First-principles data

B$_3$Al$_2$As$_5$ (C2, no. 5), (100) surface plane, thickness t = 16.5 Å by r2SCAN meta-GGA → E$_{vac}$ − E$_{CBM}$ 3.7 eV
TiPI (P3m1), sheet, 1 layer by r2SCAN meta-GGA (remark: doubtful) → IP 4.9 eV
YLaO$_3$ (P3m1, no. 156), (11-20) surface plane, thickness t = 3.8 Å by DFT (PBEsol) → surface formation energy 1.0 J m-2
Ni$_2$Pd (P-3m1, no. 164), (10-10) surface plane, thickness t = 6.9 Å by DFT (PBE) → work function φ 4.8 eV
AlBN$_2$ (R3m, no. 160), (11-20) surface plane, thickness t = 7.1 Å by rev-vdW-DF2 → E$_{vac}$ − E$_{CBM}$ 3.0 eV
Al$_4$SiO$_8$ (C2/m, no. 12) by DFT (PBEsol) (remark: without LO-TO splitting) → highest-frequency Γ mode without LO–TO splitting 923 cm-1
Sn$_2$SSe (R-3m, no. 166), (11-20) surface plane, thickness t = 8.3 Å by DFT (PBEsol) → IP 4.6 eV
SnZrS$_4$ (Imma, no. 74) by MACE-MPA-0+D3(BJ) (machine-learned potential) → cell volume per atom 23 Å³ per atom